Simulation summary

We ran r2SCAN meta-GGA on Ir (Fm-3m, No. 225) (under hydrostatic tension) (remark: past the first instability in r2SCAN) and found that its shortest interatomic distance d(Ir–Ir) at the highest stress for pairs that were neighbours before straining is 3.1 Å and its longest Ir–Ir bond length at peak stress (bonds as defined in the unstrained crystal) is 3.10 Å.